DFT results

Calculations on TaCl5 adsorbed on the amorphous HfO2 surface carrying 6.7 OH per square nanometre (not dissociated, surface concentration 0.84E14 cm-2) with ωB97M-V//r2SCAN+rVV10 (remark: not checked against measurements; one small patch, and a learned potential made the glass; a bond of the surface opens) yield an E_slab+ads − E_slab − E_ads,free of -2.52 eV.
Calculations on the reaction Si-H* + SiH3(NSi2H6) → Si-SiH3* + disilazane on Si(100)-(2×1), with one H on each dimer atom (1.18 nm² cell) with rev-vdW-DF2//r2SCAN+rVV10 (remark: r2SCAN+rVV10 missed its lab check on barriers) yield a reaction barrier from the adsorbed state of 1.53 eV and a TS energy relative to separated reactants of 1.09 eV.